DFT results

crystal	space group	functional	result
Hg3As2	Pn-3m	PBE	D(E) averaged from about 0.2 eV below to about 0.2 eV above E_F 0.514 states/eV per atom
monoclinic Sr2RuNbO6	C2/m, no. 12	PBEsol	D(E) averaged from about 0.2 eV below to about 0.2 eV above E_F 0.332 states/eV per atom; degree of spin polarisation around E_F -71.56 %; highest spin magnetic moment among all atomic sites 0.751 Bohr magnetons